- MnMgTlBr5 in C2/c: r2SCAN+U+rVV10 maximum integrated spin magnetization within an atomic sphere 4.42 μ_B
- MnNa2F4 in Pbam: r2SCAN+U maximum integrated spin magnetization within an atomic sphere 4.23 μ_B, mean spin splitting ⟨ΔE_s⟩ of the filled bands (topmost 1 eV) 0.001 eV, average spin splitting in the lowest 1 eV of unoccupied states 0.012 eV, stabilization energy of the best altermagnetic state over the best competing magnetic state 0.1 meV per magnetic atom